DFT results

With r²SCAN+SOC, we obtain for Sc2In2C in R-3m a formation energy from the elements of -0.59 eV per atom.

With GGA-PBEsol, we obtain for Nb₂GeO₆ in C2/c, No. 15 (in the unit cell of Nb₂SnO₆) an electron band mass of 1.29 m_e.